Computed values

- CHfNbS [P-6m2]: r²SCAN volume 14 Å³ per atom
- CsCrP2OS6 [C2]: r2SCAN+rVV10 volume 25 Å³ per atom
- Sc3P2Se [P63/mmc]: r²SCAN volume 19 Å³ per atom
- BaIrNa [R-3m]: r²SCAN volume 40 Å³ per atom